Simulation summary

* trigonal ZrHfAsP (P-3m1), point defect Ti_Hf, substitution level 1/8: PET-OMAD-S (machine-learned potential) substitution energy E_sub 0.28 eV
* hexagonal Zr4Mg3 (0001) surface (P63/m), t_film = 12.4 Å: mBEEF average DOS within approximately ±0.2 eV of the Fermi level 1.024 states/eV per atom
* cubic MnCs2Br6 (111) surface (Fm-3m), t_film = 12.2 Å: GGA-PBEsol ionization potential (IP) 5.91 eV
* monoclinic In8Cu4Ca (C2/m), point defect Cu_In^0 (10-fold site), supercell of 26 atoms: r²SCAN+SOC average DOS within approximately ±0.4 eV of the Fermi level 0.309 states/eV per atom
* Ta2W2Se5Te3 (P1), neutral Se vacancy (site 4 of 5), 24-atom cell: r²SCAN+rVV10 average outward displacement of the defect's nearest neighbors -0.134 angstrom, displacement d_max of the most displaced host atom 0.174 angstrom
* hexagonal GaCuMn (P-6m2): GGA-PBEsol bulk modulus K 133 GPa
* CsYCdBr6 (P312), (11-20) surface, 14.3 Å film: HSE ionization potential (IP) 7.66 eV
* Pt5Ti, slab model of the (100) surface, roughly 10 angstroms thick: HISS work function 5.13 eV
* trigonal TiP2O6F2 (P-3), point defect Sb_P, substitution level 1/6: HSE06+D3(BJ) substitution energy E_sub 5.09 eV
* orthorhombic AgLiTl2IBrCl2 (Pmm2): vdW-DF-cx (remark: doubtful: the cell and its end members may not have kept one structure) energy of mixing ΔE_mix (reference states: Tl2LiAgBr2Cl2 and Tl2LiAgI2Cl2, both in space group Pmm2) -3.819 meV per atom
* MgZnS2 (Pnma), (010) surface, 3.7 Å film: SevenNet-0 (machine-learned potential) (remark: doubtful: the cells may differ in a second way, such as a distortion that only some of them made, so their differences needn't come from the stated change) γ_surf 0.38 J m⁻²
* tetragonal PtNb4Ta5 (101) surface (P4/mmm), t_film = 9.6 Å: r²SCAN work function 3.56 eV
* rhombohedral AlZn3Y4 (R-3m), point defect Mg_Zn (site 2 of 2), dopant: Mg, 16.7%: r²SCAN+SOC average DOS within approximately ±0.4 eV of the Fermi level 0.687 states/eV per atom
* Heusler GaCo2Hf, point defect Co_Hf^0, supercell of 32 atoms: OFR2 average DOS within approximately ±0.4 eV of the Fermi level 0.482 states/eV per atom, near-E_F spin polarization 33.24 %, M_tot per cell 13 μB, largest atomic spin magnetic moment 2.075 μB
* B20 cobalt monosilicide (P213): HSE calculated largest gap near E_F 0.215 eV, calculated HOMO-LUMO gap 0.000 eV
* wollastonite-type calcium metagermanate, point defect Fe_Ge (site 3 of 3), substitution level 1/6: HLE16 calculated HOMO-LUMO gap 0.729 eV